DFT results

1. Hf1 O3 Zn1 [R3c, no. 161], [11-20], [0001] shear strain component = +1.5%: optB88-vdW mean electron mass 0.40 electron masses